Computed values

Formula & Symmetry & Functional & Electronic DOS at the Fermi energy [per eV per atom] \\
\hline
nickel indium silicide Ni$_{9}$InSi$_{2}$ & P4/mmm & DFT-r2SCAN & 0.64 \\
Ba$_{7}$In$_{4}$ intermetallic & P-6m2 & DFT-r2SCAN & 0.61 \\
yttrium bismuth telluride Y$_{5}$Bi$_{4}$Te & I4/m & r2SCAN+rVV10 & 0.23 \\
Hf$_{2}$FeAl$_{3}$ intermetallic & R-3m & DFT-r2SCAN & 0.65 \\
MoPd$_{8}$Pt$_{2}$ intermetallic & P-1 & DFT-r2SCAN & 0.83 \\
La3SbSe2 & P-3m1 & r2SCAN+rVV10 & 0.45 \\
C15 Co$_{2}$Ti & - & DFT-r2SCAN & 0.72 \\
La$_{2}$Pd$_{3}$Zn$_{4}$Al intermetallic & P-4m2 & DFT-r2SCAN & 0.52 \\